{"compound": "Cr7S8", "space_group": "C2/m", "method": "DFT (PBEsol)", "remark": "not the ground state", "magnetization M [μB per atom]": 1.11}
{"compound": "C6H8Cl6Cu2N4", "space_group": "P-1", "system": "-2.4% biaxial strain in the (001) plane", "method": "DFT-LDA", "remark": "not the ground state", "magnetization M [μB per atom]": 0.01}